DFT results

According to HSE06 hybrid DFT, the P_O defect in baddeleyite-type HfO2 (on O bonded to 4 Hf at 2.20 Å on average, magnetization 0 μB per cell at charge +3 and 1 μB per cell at charge +2, not the lowest-energy form at charge +2) (remark: it has rearranged away from the named sites; one charge is never the lowest (negative U); the carrier changes its orbital on the way; from an extrapolated curve; such barriers missed their lab check, and real ones can be far lower) has a classical activation energy for electron capture at charge +3, from the CC diagram of 0.01 eV.